Simulation summary

B vacancy diffusion in tetragonal B₂Mg₂NiRh₅ (space group P4/mbm) (path: the easiest that leads in all three directions) was studied in r2SCAN on a learned potential's paths, where its migration barrier E_m for 3D percolation equals 2.75 eV. Within r2SCAN on a learned potential's paths, Cu vacancy diffusion in monoclinic CdCu₂Se₃SiTe (space group Cm) (ion charge: 1, path: the easiest that leads in all three directions) is found to have a migration barrier E_m for 3D percolation of 0.88 eV. Within r2SCAN on a learned potential's paths, Cu hopping between interstitial positions in Heusler Cu₂InZr (path: the easiest that leads in all three directions) is found to have a migration barrier E_m for 3D percolation of 0.14 eV. Within r2SCAN on a learned potential's paths, Ge vacancy diffusion in hexagonal Ge₂V (space group P6₂22) (path: the easiest that leads in all three directions) is found to have a migration barrier E_m for 3D percolation of 0.41 eV. O vacancy diffusion in rhombohedral ordered In₁.₅Ga₀.₅O₃ (space group R-3) (ion charge: -2, path: the easiest that leads in all three directions) was studied in r2SCAN on a learned potential's paths (remark: The barrier in all three directions came out 0.08 eV below that of the easiest path, which can't be so. The two calculations differ in their size corrections or in the hops that they took to DFT, and both are that unsure), where its migration barrier E_m for 3D percolation equals 0.81 eV. Y vacancy diffusion in hexagonal Rh₃Y₇ (space group P6₃mc) (path: the easiest that leads in all three directions) was studied in r2SCAN on a learned potential's paths, where its migration barrier E_m for 3D percolation equals 0.57 eV. Na hopping between interstitial positions in orthorhombic Cl₄GaNa (space group P2₁2₁2₁) (ion charge: 1, path: the easiest that leads in all three directions) was studied in r2SCAN+rVV10 on a learned potential's paths, where its migration barrier E_m for 3D percolation equals 0.55 eV. La vacancy diffusion in orthorhombic LaO₃Y (ion charge: 3, path: the easiest that leads in all three directions) was studied in r2SCAN on a learned potential's paths, where its migration barrier E_m for 3D percolation equals 3.15 eV. Cu vacancy diffusion in ilmenite-type CuO₃V (space group R-3) (ion charge: 1, path: the easiest that leads in all three directions) was studied in r2SCAN on a learned potential's paths, where its migration barrier E_m for 3D percolation equals 0.70 eV. O vacancy diffusion in alpha-O₂Pb (path: the easiest that leads in all three directions) was studied in r2SCAN on a learned potential's paths, where its migration barrier E_m for 3D percolation equals 1.05 eV. Cd migration by the interstitial mechanism in HgCdTe2 (space group P-4m2) (charge: 2, path: the easiest that leads in all three directions) was studied in r2SCAN+rVV10 on a learned potential's paths, where its migration barrier E_m for 3D percolation equals 0.51 eV. Within r2SCAN+rVV10 on a learned potential's paths, Te hopping between interstitial positions in cubic ordered Cd₀.₂₅Zn₀.₇₅Te (space group P-43m) (path: the easiest that leads in all three directions) is found to have a migration barrier E_m for 3D percolation of 0.34 eV. Within r2SCAN on a learned potential's paths, Mn vacancy diffusion in hexagonal Mn₃Sn (path: the easiest that leads in all three directions) is found to have a migration barrier E_m for 3D percolation of 1.05 eV. Within r2SCAN on a learned potential's paths, As hopping between interstitial positions in orthorhombic AsPdTm (space group Pnma) (path: the easiest that leads in all three directions) is found to have a migration barrier E_m for 3D percolation of 1.14 eV. Within r2SCAN on a learned potential's paths, Sr vacancy diffusion in orthorhombic Cu₂O₃Sr (space group Cmmm) (ion charge: 2, path: the easiest that leads in all three directions) is found to have a migration barrier E_m for 3D percolation of 3.74 eV. As hopping between interstitial positions in tetragonal AsTa (space group I4₁md) (path: the easiest that leads in all three directions) was studied in r2SCAN on a learned potential's paths, where its migration barrier E_m for 3D percolation equals 1.59 eV. Within r2SCAN+rVV10 on a learned potential's paths, Se vacancy diffusion in alpha-SeSn (ion charge: -2, path: the easiest that leads in all three directions) is found to have a migration barrier E_m for 3D percolation of 1.17 eV. Pd hopping between interstitial positions in orthorhombic AlPd₂Sr₂ (space group Fdd2) (path: the easiest that leads in all three directions) was studied in r2SCAN on a learned potential's paths, where its migration barrier E_m for 3D percolation equals 1.21 eV. Within r2SCAN on a learned potential's paths, Mg hopping between interstitial positions in orthorhombic ordered Mg₀.₂₅Zn₀.₇₅O (space group Pmn2₁) (ion charge: 2, path: the easiest that leads in all three directions) is found to have a migration barrier E_m for 3D percolation of 1.06 eV. Y migration by the vacancy mechanism in Y5InGe2 (space group I4/mcm) (path: the easiest that leads in all three directions) was studied in r2SCAN on a learned potential's paths, where its migration barrier E_m for 3D percolation equals 1.31 eV. Cu vacancy diffusion in hexagonal Cu₃Sn (space group P6₃/mmc) (path: the easiest that leads in all three directions) was studied in r2SCAN on a learned potential's paths, where its migration barrier E_m for 3D percolation equals 1.08 eV. Within r2SCAN on a learned potential's paths, N vacancy diffusion in rhombohedral HfN₂Sc (space group R-3m) (path: the easiest that leads in all three directions) is found to have a migration barrier E_m for 3D percolation of 4.68 eV. Ru vacancy diffusion in hexagonal MoRu₇ (space group P-6m2) (path: the easiest that leads in all three directions) was studied in r2SCAN on a learned potential's paths, where its migration barrier E_m for 3D percolation equals 2.16 eV. S vacancy diffusion in 3R-NbS₂ (ion charge: -2, path: the easiest that leads in all three directions) was studied in r2SCAN+rVV10 on a learned potential's paths, where its migration barrier E_m for 3D percolation equals 2.74 eV. Within r2SCAN on a learned potential's paths, Ba vacancy diffusion in tetragonal BaO₂ (ion charge: 2, path: the easiest that leads in all three directions) is found to have a migration barrier E_m for 3D percolation of 2.03 eV.